Computed values

An O atom (bonded to 1 In and 2 Ga at 1.84 to 2.18 Å) in a-InGaZnO4 at a low density of 5.53 g/cm³ (non-defective cell, melt-quench realization 8) was studied in r²SCAN with semicore states (remark: such values missed their lab check; a learned potential made the glass), where its NQCC C_Q for ¹⁷O equals 6.14 MHz.